Calculated properties

| crystal | symmetry | system | method | remark | result |
|---|---|---|---|---|---|
| RhPtAl₂ | P4/mmm, #123 | -1.5% biaxial strain in the (001) plane | PET-MAD-S 1.6 (machine-learned potential) | - | energy relative to the unstrained cell 3.042 meV/atom; mean in-plane stress, positive in tension -1.659 GPa |
| MgGeO₃ | C2/m, #12 | +1% biaxial strain in the (001) plane | rigid-ion Morse (force field) | - | energy relative to the unstrained cell 1.752 meV/atom; mean in-plane stress, positive in tension 2.525 GPa |
| InGaZnO₄ | R3m, #160 | -1.2% uniaxial strain along [0001] | PBEsol | - | energy relative to the unstrained cell 1.002 meV/atom; uniaxial stress, positive in tension -2.102 GPa |
| HfTa₄NbC₆ | P3m1, #156 | +1.2% uniaxial strain along [11-20] | PET-OMat-S (machine-learned potential) | - | energy relative to the unstrained cell 2.069 meV/atom; uniaxial stress, positive in tension 4.809 GPa |
| B2 MnNi | Pm3̄m, #221 | +2.4% biaxial strain in the (110) plane | MEAM (force field) | not the ground state | energy relative to the unstrained cell 8.650 meV/atom; mean in-plane stress, positive in tension 4.613 GPa |
| NaMg₁₄V | P6̄m2, #187 | -0.8% biaxial strain in the (0001) plane | MACE-MPA-0 (machine-learned potential) | - | energy relative to the unstrained cell 0.704 meV/atom; mean in-plane stress, positive in tension -0.631 GPa |
| CoPtPdNi | Cmmm, #65 | +1.5% uniaxial strain along [001], other dimensions held | EAM (force field) | - | energy relative to the unstrained cell 2.703 meV/atom; uniaxial stress, positive in tension 4.395 GPa |
| ZrMo₂ReS₈ | P3m1, #156 | +1.2% biaxial strain in the (0001) plane | PBE+D3(BJ) | - | energy relative to the unstrained cell 3.380 meV/atom; mean in-plane stress, positive in tension 2.784 GPa |
| HfSnSe2S2 | - | sheet, +1.6% uniaxial strain in its plane, at right angles to a shortest lattice vector | PBE | - | energy relative to the unstrained cell 1.320 meV/atom; uniaxial stress, positive in tension 0.631 N/m |
| TiSi4C5 | R3m | +2.4% biaxial strain in the (11-20) plane | MACE-MPA-0 (machine-learned potential) | - | energy relative to the unstrained cell 15.21 meV/atom; mean in-plane stress, positive in tension 8.780 GPa |
| wurtzite InAs | - | +2.25% shear strain between [1-100] and [11-20] | GFN1-xTB (tight binding) | - | energy relative to the unstrained cell 0.651 meV/atom; shear stress 0.323 GPa |
| NaLi₂F₃ | P2/m, #10 | +0.5% biaxial strain in the (010) plane | PBEsol | - | energy relative to the unstrained cell 0.035 meV/atom; mean in-plane stress, positive in tension 0.641 GPa |